| compound | space group | case | functional | work function Φ [eV] |
|---|---|---|---|---|
| ThSi | Pnma | (010) surface | PBE | 2.97 |